[PBE] cadmium zinc oxide CdZn2O3 (Cm, monoclinic), +2.25% uniaxial deformation along [100], cell otherwise fixed: calculated VBM–CBM gap = 0.22 eV